1. clean Pt(111), reaction HfCp2Cl2 → Hf(C5H5)2Cl* + Cl* (HfCp2Cl2 = dichlorobis(cyclopentadienyl)hafnium), slab cell with a surface area of 1.07 nm²: r2SCAN+rVV10 (remark: its electronic state is in doubt; the saddle covers only part of the step; the saddle may be that of another motion) dTS(Hf–Cl) of the bond cleaved in the reaction 4.12 Å, lower bound on the imaginary frequency of the transition state 60 cm⁻¹
2. adsorbate-free (111) surface of CoSi2 whose outermost trilayer is Si-Co-Si, reaction HfCl4 → HfCl3* + Cl*, slab cell with a surface area of 1.10 nm²: r2SCAN+rVV10 (remark: an unconfirmed saddle) dTS(Hf–Cl) of the bond cleaved in the reaction 2.80 Å, lower bound on the imaginary frequency of the transition state 35 cm⁻¹
3. fluorinated monoclinic HfO2(-111), with 18.3 F per nm², etch step *HfF5 + HCl(g) → *HfF5-Cl + H (on 1 F) (HCl splitting its H-Cl bond), 1.31 nm² cell: r2SCAN+rVV10 (remark: the surface is metastable, as it has a lower form) r(Hf-Cl) at the TS, bond formed 2.72 Å, Cl-H separation at the saddle point (bond broken in the reaction) 1.40 Å, lower bound on the imaginary frequency of the transition state 227 cm⁻¹
4. bare TiN(100), reaction HfCl4 → HfCl3* + Cl* (dissociative adsorption), 1.16 nm² cell: r2SCAN+rVV10 (remark: its electronic state is in doubt) TS bond length of the Hf–Cl bond that is cleaved 3.96 Å, lower bound on the imaginary frequency of the transition state 74 cm⁻¹
5. clean (010) surface of orthorhombic NiSi (Pnma, b < a and b < c), reaction HfCl4 → HfCl3* + Cl* (with further changes of bonds), slab cell with a surface area of 1.13 nm²: r2SCAN+rVV10 (remark: the slab has a lower form) dTS(Hf–Cl) of the bond cleaved in the reaction 3.56 Å, lower bound on the imaginary frequency of the transition state 27 cm⁻¹, zero-point correction to the TS energy referenced to the separated reactants 0.02 eV
6. bare Ir(111), reaction HfCl4 → HfCl3* + Cl*, 1.02 nm² cell: r2SCAN+rVV10 dTS(Hf–Cl) of the bond cleaved in the reaction 3.16 Å, lower bound on the imaginary frequency of the transition state 83 cm⁻¹, zero-point correction to the TS energy referenced to the separated reactants 0.00 eV